Within r2SCAN molecular dynamics, one impact of a neutral 25 eV Kr atom on (100) surface of silicon, initially bare with p(2×2) buckled dimers, after addition of 10.2 chlorine atoms per square nanometer (normal incidence at 0 K, aimed 0.1 Å off the highest Si, the path missing an Cl 1.0 Å above the top by 1.85 Å and a top-level Si by 0.10 Å, z measured downward from the host's highest atom, negative above it) (remark: one trajectory, not a mean) is found to have a kinetic energy of the slab (at 1.3 fs) of 0.00 eV, a kinetic energy of the slab (at 9.8 fs) of 0.00 eV, a kinetic energy of the slab (at 18.5 fs) of 0.02 eV, a kinetic energy of the slab (at 27.4 fs) of 0.33 eV, a kinetic energy of the slab (at 37.8 fs) of 3.38 eV and a kinetic energy of the slab (at 43.2 fs) of 7.42 eV.

Within TASK, a V_N–2H complex near the interface of Si3N4 on the polar Al0.25Ga0.75N faces (1.4 Å into Al0.25Ga0.75N from its metal-face (0001) plane, which forms interface 1 with Si3N4) (remark: one site in one model; a metastable level in HSE06; the passivant doesn't stay bonded at the defect; its depth differs with its charge; the same calculation in HSE06 missed its lab check) is found to have a transition level above valence band of Al0.25Ga0.75N (+3/+2) of 1.93 eV and a transition level above valence band of Al0.25Ga0.75N (+2/+1) of 1.32 eV.

An O atom (bonded to 2 Ga and 1 Zn; 3.88 Å from the defect) at an O vacancy (charge 0; the missing O was bonded to 3 Ga; nearest metals Ga at 1.2 Å, Ga at 1.7 Å, Ga at 3.0 Å, Zn at 3.1 Å and Ga at 3.5 Å) in amorphous In-Ga-Zn oxide (In:Ga:Zn = 1:4:1) was studied in r²SCAN (remark: such values missed their lab check; a learned potential made the glass), where its quadrupole coupling C_Q of ¹⁷O equals 5.70 MHz and its field-gradient asymmetry η equals 0.44.

gaseous SiF3(hmds) (name: (bis(trimethylsilyl)amino)trifluorosilane) was studied in ωB97M-V//ωB97X-D3(BJ), where its N 2p share of the orbital emptied by vertical ionization equals 52 %, its C 2p share of the orbital emptied by vertical ionization equals 33 % and its root-mean-square radius of the orbital emptied by vertical ionization equals 2.1 Å.

Within HSE06 on r2SCAN geometries, an In atom (neighbours O at 2.02, 2.11, 2.19 and 2.22 Å; H at 1.86 Å; nearest metal Zn at 2.85 Å; 1.86 Å from the defect) at an O vacancy holding one H (charge 0; as H on metal; the missing O was bonded to 1 In, 1 Ga and 1 Zn; nearest metals Ga at 2.1 Å, Zn at 2.2 Å, In at 2.2 Å, Zn at 3.3 Å and Zn at 3.5 Å) in amorphous In-Ga-Zn-O (In:Ga:Zn = 1:3:6) (remark: not checked against measurements; a learned potential made the glass; it may ionize in a larger cell; this method's Ga and In couplings were 30 to 70% too small in two measured radicals; the isotropic part lacks core polarization; this form is never the stable one in HSE06) is found to have an isotropic ¹¹⁵In hyperfine coupling of 189 MHz, a principal ¹¹⁵In hyperfine value (smallest in size) of 181 MHz, a principal ¹¹⁵In hyperfine value (middle in size) of 182 MHz and a principal ¹¹⁵In hyperfine value (largest in size) of 206 MHz.

Within r²SCAN, a pair made of a magnesium dopant on a silicon site and an arsenic dopant on a silicon site in 4H-silicon carbide (4H polytype, charge -1, C1 symmetry, local vibrational mode: the 2nd highest of 5, mostly of atoms other than the defect's Mg, in a phonon gap) (remark: its lab check passed, but had no case like this; the structure may be metastable in r2SCAN) is found to have an isotope shift of the harmonic wavenumber (²⁶Mg in place of ²⁴Mg at the defect's Mg) of -1.5 cm-1 and an isotope shift of the harmonic wavenumber (¹³C in place of ¹²C at a C 2.06 Å from the defect's Mg) of -17.8 cm-1.

A Cl atom (bonded to In; accepting an H bond from O; one of 2 alike) of intact adsorbed InCl3 on amorphous HfO2 with 6.7 OH per nm² (coverage 0.84 per nm²) was studied in PBEsol ΔSCF on r2SCAN+rVV10 geometries (remark: its lab check passed, but had no case like this; one small patch, and a learned potential made the glass), where its core-level Cl 2p3/2 binding energy (from the vacuum level of the adsorbate-free surface, calibrated to one measured line) equals 203.21 eV.

The band of the O-H stretch of hydrogen-bonded OH bonded to two Al (the higher in wavenumber of 2 such; one mode per cell) at the reacting site before the step O-H* + HfCl4 → O-HfCl3* + HCl on amorphous Al2O3 with 7.2 OH/nm² (cell area 1.1 nm²) was studied in GGA-PBEsol (remark: one small patch, and a learned potential made the glass; other bonds also changed, which the equation doesn't show), where its mean length of the stretching bonds equals 0.994 Å.

a Ga vacancy with added 3 H near the interface of Al2O3 on As-terminated In0.5Ga0.5As(001) (d = 5.4 Å into In0.5Ga0.5As, interface 1: upper As-term. In0.5Ga0.5As(001)/Al2O3) was studied in HSE (remark: one site in one model; the defect moves or rebonds away from this site; not checked against measurements), where its passivation reaction energy (negative if exothermic) exchanging atoms with H2 molecules (Fermi level at mid-gap of In0.5Ga0.5As) equals -0.99 eV.

Within B2GP-PLYP-D3(BJ)//ωB97X-D3(BJ), gaseous Pt(OH)(Me-amd) (name: (N,N'-dimethylacetamidinato)(hydroxo)platinum) (remark: not checked against measurements) is found to have a vertical ionization energy of 7.92 eV, an adiabatic ionization energy of 7.58 eV, a vertical electron affinity of 0.07 eV, an adiabatic electron affinity (the anion is rearranged) of 1.68 eV and an anion vertical detachment energy (the anion is rearranged) of 2.94 eV.

Within r2SCAN ΔSCF on r2SCAN+rVV10 geometries, a surface O atom (bonded to Si, and to Mn of the adsorbate; 0.3 Å below the adsorbate-free surface's top heavy atom) beside the adsorbed product of the step O-Mn(EtCp)* + H2S → O-Mn(SH)* + EtCpH (earlier: Mn(EtCp)2 binds at O-H and loses EtCp as EtCpH) on (101) face of alpha-cristobalite SiO2 carrying 4.9 hydroxyls per square nanometre as single silanols (coverage = 0.61/nm2) (remark: its lab check passed, but had no case like this; the product may have lower forms) is found to have a core-level O 1s binding energy (from the vacuum level of the adsorbate-free surface, calibrated to one measured line) of 535.97 eV, a core-level O 1s binding-energy shift (relative to the substrate's own line) of -2.01 eV, an initial-state part of the O 1s shift (relative to the substrate's own line) of -1.52 eV and a final-state (screening) part of the O 1s shift (relative to the substrate's own line) of -0.49 eV.

Within PBEsol on r2SCAN geometries, a single Mo atom inserted into an amorphous SiCN:H network with 21 at.% H (energetically preferred site of each cell, arithmetic mean over cells) (remark: not checked against measurements; the glass is a bond-switching model; the guest binds to a flaw of the glass in some cells; inside a band) is found to have a transition level above valence band (+4/+3) of -0.83 eV.

Rh(acac)3* ⟶ Rh(CH3C(O)CHC(CH2)O)(acac)2* + H* over Rh(211) at a precoverage of 11.2 B nm⁻² (1.78 nm² cell, acac: acetylacetonate) was studied in r2SCAN+rVV10//rev-vdW-DF2 (remark: the same calculation in rev-vdW-DF2 missed its lab check on clean surfaces' barriers; the surface itself rearranges; the slab's lower magnetic state isn't used), where its activation barrier from the adsorbed reactant equals 0.83 eV.

Within r²SCAN, Ar trapped at a vacancy of Au in AuAl2 (purple plague) [Fm-3m] (remark: not checked against measurements) is found to have a log10 of the vacancies per host atom needed to trap half of the Ar (100 °C) of -35.6, a log10 of the vacancies per host atom needed to trap half of the Ar (400 °C) of -20.1 and a log10 of the vacancies per host atom needed to trap half of the Ar (800 °C) of -12.9.

Within r2SCAN on HSE06 geometries, a pair made of a manganese dopant on a gallium site and a germanium dopant on a gallium site in alpha-gallium nitride (charge 0, spin 5/2, about C1 symmetry, nucleus: Ga with 4 N at 1.91 to 1.96 Å, 3.18 Å from the atom with the most spin, the lower in isotropic coupling's size of 2 such) (remark: the isotropic part lacks core polarization; in a test radical the isotropic part was over 25% off the all-electron value) is found to have an isotropic ⁶⁹Ga hyperfine coupling a of 10.3 MHz and an axial ⁶⁹Ga hyperfine coupling b (A∥ = a + 2b) of 0.62 MHz.

NH3-covered Al/Ru-terminated RuAl(110) (surface cell area 1.01 nm²) was studied in rev-vdW-DF2 (remark: not checked against measurements; at best metastable in rev-vdW-DF2), where its mean adsorption energy per adsorbate (negative if bound) (6.9 per nm²) equals -0.62 eV.

Within ωB97X-D3(BJ), the gas-phase protolysis Pt(MeCp)(CH3)3 + HBr → Pt(MeCp)(CH3)2Br + CH4 is found to have a reaction entropy at 298 K and 1 bar of -10.6 J/(mol K) and a zero-point contribution to the reaction enthalpy of 8.8 kJ/mol.

Within PBEsol on rescaled r2SCAN geometries, interstitial Cl in Ti2AlC [P63/mmc] (most stable site, Cl next to 2 Ti and 3 Al, Cl taken from Cl2 gas) (remark: not checked against measurements) is found to have a solution energy (without zero-point energy) of 0.58 eV and a solution energy (with zero-point energy from r2SCAN) of 0.62 eV.

Within rev-vdW-DF2, the reaction Al(iPr-amd)(C2H5)* → Al(iPr-amd)* + C2H5* on Al/Cu-terminated θ-CuAl2(101) (iPr-amd: N,N'-diisopropylacetamidinate) (remark: this method puts whole depositions too far uphill) is found to have a reaction energy (each species adsorbed separately) of 0.31 eV.

An O atom (neighbours Ga at 1.89 Å (which has 4 O), Ga at 1.91 Å (3 O), In at 2.38 Å (6 O), In at 2.44 Å (7 O); 3.16 Å from the defect) at an O vacancy with one H 2.6 Å away (charge 0; as H on metal; the missing O was bonded to 2 In and 1 Ga; the metals nearest to the vacant site are Ga at 1.9 Å, In at 2.3 Å, In at 2.3 Å, Ga at 3.0 Å and In at 3.4 Å) in amorphous In-Ga mixed oxide with a molar In-to-Ga ratio of 3:1 was studied in r²SCAN (remark: a learned potential made the glass; this form is never the stable one in HSE06), where its net s spin on the atom (in its PAW sphere) equals 0.004 electrons and its net p spin on the atom (in its PAW sphere) equals 0.051 electrons.

the decomposition of adsorbed SiH3N(C(CH3)(NCH(CH3)2))(CH(CH3)2) to adsorbed N,N'-diisopropylacetamidinate and adsorbed SiH3 on Cu(111) (iPr-amd: N,N'-diisopropylacetamidinate) was studied in harmonic transition-state theory on optB88-vdW//rev-vdW-DF2 (remark: the same calculation in rev-vdW-DF2 missed its lab check on barriers), where its log10 of the backward rate constant in s⁻¹ (300 °C, per site at unit coverages) equals 5.4 and its log10 of the reaction probability per collision from the gas (300 °C) equals -3.3.

Within DD-r2SCAN, Au on Ga's site in zinc-blende GaAs [F-43m] (net spin 1 μB at charge -1 and 0 μB at charge -2) (remark: such values missed their lab check) is found to have a vertical emission energy if radiative (electron capture at charge -1) of 0.46 eV, a vertical photoionization energy (electron release from charge -2) of 0.69 eV, a vertical emission energy if radiative (hole capture at charge -2) of 0.66 eV and a vertical photoionization energy (hole release from charge -1) of 0.89 eV.

Within ωB97X-D3(BJ), the bimolecular gas-phase exchange TiHBr3 + BH3 → TiH2Br2 + BH2Br is found to have a reaction entropy at 298 K and 1 bar of 23.2 J/(mol K) and a zero-point contribution to the reaction enthalpy of -2.6 kJ/mol.

Within rev-vdW-DF2, the reaction Ni(CH3N(CH3)CH2CHN(CH3)CH3)* → Ni* + CH3N(CH3)CH2CHN(CH3)CH3* on Ni(111) is found to have a Ni-N distance in the transition state (breaking bond) of 2.78 Å, a magnitude of the transition state's imaginary frequency (rigid slab) of 70 cm-1, a net Bader charge on the adsorbate in the transition state of 0.03 e and a zero-point correction to the forward barrier of -0.01 eV.

The reaction Si-N + HBr → Si-Br + H-N of one molecule with one Si-N bond in Hf2Si2O5N2 in the amorphous state (at one 1.75 Å bond picked for a low transition state and as typical, with the attacked Si bonded to 2 O and 2 N, and the leaving N to 3 Si at angles of 110° and 120° to the bond) was studied in r2SCAN+rVV10 (remark: barely checked against measurements; a learned potential made the glass; other bonds change too; probably about 0.2 eV too low, to judge by coupled cluster on molecules; the search is unsure in glasses with a metal; the attacked bond doesn't fully break; a higher saddle may lie on the way), where its transition-state energy (relative to the free gas and the empty glass) equals 1.78 eV.

the aqueous complexation reaction [Sn(C2H8NO)(OH)(H2O)2]2+ + C2H7NO = [Sn(C2H8NO)2(OH)2]2+ + H2O (ligand, in any protonation state: ethanolamine) was studied in ωB97M-V/SMD//B3LYP-D4 with 12 explicit outer waters (remark: this method missed its lab check; the method's mean absolute error on like measurements is 2.5 log units), where its log10 of the binding constant at 25 °C equals 0.6 and its standard Gibbs energy of reaction at 25 °C equals -3.2 kJ/mol.

Within r2SCAN+rVV10, the reaction SiH3Cl(g) → SiH3* + Cl* (dissociative adsorption; SiH3 goes to the Ge atom and Cl to the Sn atom) at neighbouring atoms of two dimers in one row (bare Ge and bare Sn) on otherwise H-covered Ge(001)-2×1 (2.56 nm² cell) is found to have a Si-Ge distance at the transition state (a bond that the reaction forms) of 2.73 Å, a Cl-Sn distance at the transition state (a bond that the reaction forms) of 2.70 Å, a Si-Cl distance at the transition state (a bond that the reaction breaks) of 2.28 Å and a lower bound on the transition state's imaginary frequency of 203 cm-1.

Within LAK on r2SCAN geometries, an O atom (bonded to 2 Ga; 3.35 Å from the defect) at an O vacancy with one H 4.3 Å away (charge +1; as H on metal; the missing O was bonded to 3 Ga and 1 Zn; the metals nearest to the vacant site are Ga at 2.1 Å, Zn at 2.2 Å, Ga at 2.4 Å, Ga at 2.5 Å and Ga at 3.1 Å) in low-density a-InGaZnO4 model with ρ = 5.53 g·cm⁻³ (remark: such values missed their lab check; a learned potential made the glass; the structure isn't a minimum in HSE06) is found to have a quadrupole coupling C_Q of ¹⁷O of 4.75 MHz.

Within GGA-PBEsol, the band of the rock of CH2 bonded to C and Ru (mixed with the rock of CH3 bonded to C; C-C stretch of CH3 bonded to C; the higher in wavenumber of 2 such; one mode per cell) at the reacting site after the step Ru(dmbd)(CO)3 → Ru(dmbd)(CO)2* + CO* (dmbd = 2,3-dimethylbutadiene) on W(110) with no preadsorbed species (cell area 1.1 nm²) (remark: such values missed their lab check in r2SCAN+rVV10; the product may have lower forms) is found to have a harmonic wavenumber of 1162 cm-1.

A Zn atom (bonded to 5 O; 3.97 Å from the defect) at an O vacancy holding two H (charge +2; as one H on metal and a hydroxyl; the missing O was bonded to 1 Ga and 3 Zn; nearest metals Ga at 1.7 Å, Zn at 2.1 Å, Zn at 2.3 Å, Zn at 2.9 Å and Ga at 3.4 Å) in amorphous Ga-Zn mixed oxide with a molar Ga-to-Zn ratio of 1:2 was studied in HSE06 on r2SCAN geometries (remark: such values missed their lab check; a learned potential made the glass), where its quadrupole coupling C_Q of ⁶⁷Zn equals -17.8 MHz.

one CO2 molecule on free-standing trigonal-prismatic (1H) monolayer MoS2 with a single-ring pore of three Mo and three S columns was studied in HSE06-D3(BJ) on r2SCAN+rVV10 geometries (remark: r2SCAN+rVV10 missed its lab check on the few such cases measured; the empty sheet may be in a higher spin state; one such state, which may not be the lowest), where its energy relative to the free gas (chemisorbed) equals -3.35 eV.

Within r2SCAN on HSE06 geometries, a pair made of an indium vacancy and a nitrogen dopant on an oxygen site in bixbyite indium(III) oxide (charge 0, spin 1, on the In site with 6 O at a mean 2.19 Å, about C1 symmetry, nucleus: In with 5 O at 2.13 to 2.17 Å and 1 N at 2.50 Å, 2.5 Å from the atom with the most spin) is found to have a quadrupole coupling eQVzz/h of ¹¹⁵In of 187 MHz and a net spin on the atom (in its Voronoi cell) of 0.031 electrons.